Calculated properties

Task: estimate the GGA-PBEsol result for rock-salt MgO with 1 Sc in place of Mg and 1 Li in place of Mg in a 16 f.u. cell (most stable configuration found, cell and ions fully relaxed, I4/mmm symmetry) (remark: not checked against measurements).
Answer: lowest non-acoustic phonon frequency at the gamma point (32-atom cell, LO-TO splitting omitted) 223 cm^-1 and highest optic-mode wavenumber at the Brillouin-zone centre (cell of 32 atoms, LO–TO splitting omitted) 627 cm^-1

Task: estimate the GGA-PBEsol result for the Ruddlesden-Popper phase Sr4Hf3O10 (coherently strained (001) film, biaxial ε_∥ = 0%, P21/c symmetry) (remark: not checked against measurements; the Ruddlesden-Popper cell can't hold tilts that may lower it).
Answer: lowest non-acoustic phonon frequency at the gamma point (34-atom cell, LO-TO splitting omitted) 58 cm^-1 and highest optic-mode wavenumber at the Brillouin-zone centre (cell of 34 atoms, LO–TO splitting omitted) 805 cm^-1

Task: estimate the GGA-PBEsol result for SrZrO3 perovskite with 2 Ta on Zr sites and 1 strontium vacancy per 8 f.u. (most stable of the configurations tested, unstressed, P1 space group) (remark: not checked against measurements).
Answer: lowest non-acoustic phonon frequency at the gamma point (39-atom cell, LO-TO splitting omitted) 67 cm^-1 and highest optic-mode wavenumber at the Brillouin-zone centre (cell of 39 atoms, LO–TO splitting omitted) 828 cm^-1

Task: estimate the GGA-PBEsol result for perovskite SrTiO3:Ba,Zr (2 Ba_Sr + 2 Zr_Ti per 8 f.u.) (single SQS cell, no applied stress, Cc space group) (remark: not checked against measurements).
Answer: lowest non-acoustic phonon frequency at the gamma point (40-atom cell, LO-TO splitting omitted) 63 cm^-1 and highest optic-mode wavenumber at the Brillouin-zone centre (cell of 40 atoms, LO–TO splitting omitted) 820 cm^-1

Task: estimate the GGA-PBEsol result for Y-substituted perovskite BaZrO3 (1 Y_Zr + 1 H_i per 8 f.u.) (most stable of the configurations tested, unstressed, P1 space group) (remark: not checked against measurements).
Answer: lowest non-acoustic phonon frequency at the gamma point (41-atom cell, LO-TO splitting omitted) 45 cm^-1 and highest optic-mode wavenumber at the Brillouin-zone centre (cell of 41 atoms, LO–TO splitting omitted) 3168 cm^-1

Task: estimate the GGA-PBEsol result for perovskite BaTiO3:Na,Ta (4 Na_Ba + 4 Ta_Ti per 8 f.u.) (single SQS cell, no applied stress, Cc space group) (remark: not checked against measurements).
Answer: lowest non-acoustic phonon frequency at the gamma point (40-atom cell, LO-TO splitting omitted) 60 cm^-1 and highest optic-mode wavenumber at the Brillouin-zone centre (cell of 40 atoms, LO–TO splitting omitted) 909 cm^-1